Calculated properties

Within transition-state theory on HSE06-D3(BJ)//r2SCAN+rVV10, the reaction O-H* + HfCp(NMe2)3 → O-Hf(NMe2)3* + CpH (HfCp(NMe2)3 = (cyclopentadienyl)tris(dimethylamido)hafnium) on β-Si3N4(0001) with 6.0 × 10¹⁴ cm⁻² OH and 6.0 × 10¹⁴ cm⁻² NH (10 Pa gas pressure, 1.50 nm² cell) (remark: r2SCAN+rVV10 missed its lab check on sticking probabilities; an approximate top, which may be no true saddle; the slab has a lower form; with estimated vibrations) is found to have a log10 of the rate constant of the reaction from the adsorbed state in s⁻¹ (250 °C) of 0.6. The reaction HfCp2Cl2 → Hf(C5H5)2Cl* + Cl* (HfCp2Cl2 = dichlorobis(cyclopentadienyl)hafnium) on amorphous Al2O3 with 7.2 OH per 100 Å² of surface (10 Pa gas pressure, 1.11 nm² cell) was studied in transition-state theory on ωB97M-V//r2SCAN+rVV10 (remark: r2SCAN+rVV10 missed its lab check on sticking probabilities; one patch of a glass that a learned potential made; the slab has a lower form), where its log10 of the rate constant of the reaction from the adsorbed state in s⁻¹ (250 °C) equals 10.1. The reaction [C6H5S]* + Hf(NMe2)4 → NMe2* + [C6H5S]Hf(NMe2)3 (Hf(NMe2)4 = tetrakis(dimethylamido)hafnium) at a full inhibitor layer of benzenethiol (bound by PhSH + OH* → C6H5S* + H2O; 4.2 per nm²) on amorphous HfO2 with 6.7 OH per 100 Å² of surface (10 Pa gas pressure, 1.19 nm² cell) was studied in transition-state theory on rev-vdW-DF2//r2SCAN+rVV10 (remark: not checked against measurements; from a constrained structure, not a true saddle; one patch of a glass that a learned potential made; with estimated vibrations), where its log10 of the rate constant of the reaction from the adsorbed state in s⁻¹ (250 °C) equals -17.4. The reaction CoCp(CO)2 → Co(C5H5)(CO)* + CO (CoCp(CO)2 = dicarbonyl(cyclopentadienyl)cobalt) on methylated amorphous SiO2 as a model for SiOCH, with 2.8 Si–CH3 nm⁻² and 1.4 OH nm⁻² (10 Pa gas pressure, 1.45 nm² cell) was studied in transition-state theory on ωB97M-V//r2SCAN+rVV10 (remark: r2SCAN+rVV10 missed its lab check on sticking probabilities; one patch of a glass that a learned potential made; the slab may have a lower form; with estimated vibrations), where its log10 of the rate constant of the reaction from the adsorbed state in s⁻¹ (250 °C) equals -4.3. The reaction [C4H10O3P]H* + RuCp2 → [C4H10O3P]Ru(C5H5)* + CpH (RuCp2 = bis(cyclopentadienyl)ruthenium) at a full inhibitor layer of butylphosphonic acid (bound by BuPO3H2 → PC4H10O3* + ½ H2; 5.7 per nm²), less one molecule per cell, on clean ruthenium (0001) surface (10 Pa gas pressure, 1.57 nm² cell) was studied in transition-state theory on optB88-vdW//r2SCAN+rVV10 (remark: not checked against measurements; from a constrained structure, not a true saddle; the reference layer relaxed to a lower form; with estimated vibrations), where its log10 of the rate constant of the reaction from the adsorbed state in s⁻¹ (250 °C) equals -18.8. Within transition-state theory on rev-vdW-DF2//r2SCAN+rVV10, the reaction [S]* + Ta(NMe2)5 → NMe2* + [S]Ta(NMe2)4* (Ta(NMe2)5 = pentakis(dimethylamido)tantalum) at a full inhibitor layer of butanethiol (bound by BuSH → C4H9* + S* + ½ H2; 2.7 per nm²), less one molecule per cell, on bare W(110) (1.48 nm² cell, gas at 10 Pa) (remark: not checked against measurements; from a constrained structure, not a true saddle; with estimated vibrations) is found to have a log10 of the rate constant of the reaction from the adsorbed state in s⁻¹ (250 °C) of 0.1. The reaction [C5H7O2]* + MoCp2H2 → H* + [C5H7O2]MoH(C5H5)2* (MoCp2H2 = bis(cyclopentadienyl)dihydridomolybdenum) at a full inhibitor layer of acetylacetone (enol) (bound by Hacac → C5H7O2* + ½ H2; 3.4 per nm²), less one molecule per cell, on bare TiN(100) (1.78 nm² cell, gas at 10 Pa) was studied in transition-state theory on rev-vdW-DF2//r2SCAN+rVV10 (remark: not checked against measurements; from a constrained structure, not a true saddle; the constraint may raise the top; with estimated vibrations), where its log10 of the rate constant of the reaction from the adsorbed state in s⁻¹ (250 °C) equals -18.2. Within transition-state theory on optB88-vdW//r2SCAN+rVV10, the reaction MoCl5 → MoCl4* + Cl* at a full inhibitor layer of (dimethylamino)trimethylsilane (bound by SiMe3(NMe2) + H* → SiC3H9* + C2H7N; 3.0 per nm²) on hydroxylated m-ZrO2(-111) with 4.5 bridging OH/nm² (10 Pa gas pressure, 1.33 nm² cell) (remark: not checked against measurements; from a constrained structure, not a true saddle; the top may be a constrained point on the way into the layer; with estimated vibrations) is found to have a log10 of the rate constant of the reaction from the adsorbed state in s⁻¹ (400 °C) of 2.9.